Computed values

tetragonal MnFeAl in P4/nmm / PET-OMat-S (machine-learned potential) / lowest optical phonon at the zone centre (negative if imaginary): 146.9 cm⁻¹
In5GaN6 in C222 / PBE0 / theoretical band gap: 1.34 eV